Simulation summary

formula; method; remark; step-foot site energy referenced to the terrace [eV]
Ag monomer at a close-packed step on Pt(100); RPBE; -; -0.097
a single Ru adatom at an A step (with a square microfacet), with Co in every third site of its edge, of Ru(0001); RPBE; "functionals disagree on its spin; the added element's arrangement is assumed"; -0.900
single Mn atom adsorbed at an A-type, square-microfaceted step of Rh(111); GGA-PBEsol; -; -0.990
Bi monomer at a close-packed step on V(110); RPBE; the adatom is metastable, as it's lower once it enters or rearranges the surface; -0.524
a single Cr adatom at an A step (with a square microfacet) of Al(111); RPBE; -; -0.882
adsorbed Ir monomer at a type-B step (triangular microfacet) on Pd(111); r²SCAN+rVV10; "the adatom is metastable, as it's lower once it enters or rearranges the surface; the slab's magnetism may be an artefact"; -1.296
single Ni atom adsorbed at an A-type, square-microfaceted step of Mg(0001); GGA-PBEsol; the adatom is metastable, as it's lower once it enters or rearranges the surface; -1.019
a single W adatom at a B step (with a triangular microfacet) of Cu(111); r²SCAN+rVV10; "the adatom is metastable, as it's lower once it enters or rearranges the surface; functionals disagree on its spin"; -1.126
single Au atom adsorbed at an A-type, square-microfaceted step of Re(0001); r²SCAN+rVV10; -; -0.715
Au monomer at a close-packed step on Nb(110); RPBE; the slab's magnetism may be an artefact; -0.245
Mg monomer at a close-packed step on Ir(100); GGA-PBEsol; -; -0.327
a single Fe adatom at a close-packed step of W(110); GGA-PBEsol; -; -0.408